{"formula": "MgSbSeSI", "sg": "No. 12", "xc": "r²SCAN", "mass density [g/cm^3]": 4.749, "average nearest-neighbor distance [angstrom]": 2.654, "lattice parameter a [angstrom]": 13.57, "cell parameter along the b axis [angstrom]": 4.014, "unit-cell parameter c [angstrom]": 9.877, "lattice parameter β (conventional cell) [deg]": 93.67}
{"formula": "double perovskite barium lutetium tantalate", "xc": "HSE", "mass density [g/cm^3]": 8.188, "average nearest-neighbor distance [angstrom]": 2.206, "average distance from the Lu site to its 6 nearest neighbors [angstrom]": 2.202}
{"formula": "Y4MnFeZn2C2", "sg": "I4/mmm", "xc": "GGA-PBEsol", "mass density [g/cm^3]": 5.884, "average nearest-neighbor distance [angstrom]": 2.321, "lattice parameter a [angstrom]": 6.921, "unit-cell parameter c [angstrom]": 7.320, "mean bond length at the Fe site for 2-fold coordination [angstrom]": 1.824, "mean bond length at the Mn site for 2-fold coordination [angstrom]": 1.836}
{"formula": "InGa4As4Bi", "sg": "No. 44", "xc": "r²SCAN", "mass density [g/cm^3]": 5.857, "average nearest-neighbor distance [angstrom]": 2.521, "lattice parameter a [angstrom]": 4.162, "cell parameter along the b axis [angstrom]": 4.163, "unit-cell parameter c [angstrom]": 29.53, "average distance from the Bi site to its 4 nearest neighbors [angstrom]": 2.675}
{"formula": "Na2AgAsTe4", "sg": "I-4", "xc": "r²SCAN", "mass density [g/cm^3]": 4.648, "average nearest-neighbor distance [angstrom]": 2.795, "lattice parameter a [angstrom]": 7.999, "unit-cell parameter c [angstrom]": 8.254, "average distance from the Te site to the atoms in its nearest-neighbour shell [angstrom]": 2.594}
{"formula": "LuIrF6", "sg": "No. 148", "xc": "GGA-PBEsol", "mass density [g/cm^3]": 6.395, "average nearest-neighbor distance [angstrom]": 2.013, "lattice parameter a [angstrom]": 5.504, "unit-cell parameter c [angstrom]": 14.29, "average distance from the Ir site to its 6 nearest neighbors [angstrom]": 1.997}
{"formula": "Sc6In4GaSn", "sg": "No. 139", "xc": "r²SCAN", "mass density [g/cm^3]": 5.847, "average nearest-neighbor distance [angstrom]": 3.082, "lattice parameter a [angstrom]": 4.523, "unit-cell parameter c [angstrom]": 25.47, "mean bond length at the Ga site for 12-fold coordination [angstrom]": 3.088, "mean bond length at the Sn site for 12-fold coordination [angstrom]": 3.088}
{"formula": "Nb2WAlC2", "sg": "No. 186", "xc": "r²SCAN", "mass density [g/cm^3]": 8.940, "average nearest-neighbor distance [angstrom]": 2.269, "lattice parameter a [angstrom]": 3.080, "unit-cell parameter c [angstrom]": 19.02, "average distance from the W site to its 3 nearest neighbors [angstrom]": 2.119}